First-principles data

crystal, symmetry, system, theory, result
Cs2NaHoCl6, Fm-3m, -, r2SCAN+rVV10, formation energy -2.54 eV per atom
La₄GaTe₃(011) surface, #13, -, r²SCAN, surface energy 0.69 J/m²
ilmenite MgSnO₃, -, -, PBE0, formation energy -2.14 eV per atom
Na2ReBr6, R-3, -, r2SCAN+rVV10, magnetic moment 0.00 μB per atom
SrGeTeO₆, #149, temperature: 300, Boltzmann equation in the hybrid HSE06, "mean lattice thermal conductivity in HSE06 at 300 K 10.27 W/(m K); lattice thermal conductivity in its worst direction at 300 K by the Boltzmann equation in HSE06 5.53 W/(m K); ratio of the best direction's lattice thermal conductivity to the worst's at 300 K by the Boltzmann equation in HSE06 2.29; mean width of the phonons, as a share of their frequency, at 300 K by the Boltzmann equation in HSE06 1.04 %; share of the lattice thermal conductivity that is tunnelling between modes at 300 K by the Boltzmann equation in HSE06 1.95 %"
InZr₃N₂(202̄1) surface, #194, -, r²SCAN, surface energy 1.62 J/m²
Hf₂MoCr₃, #166, -, r2SCAN+rVV10, largest atomic moment 1.41 μB; magnetisation 0.00 T; size of the spin polarisation at Fermi level 0.00 %; lead of parallel spins over the best other order -7 meV per magnetic atom
Ba₂ThS₄, #55, -, r2SCAN+rVV10, formation energy -2.42 eV per atom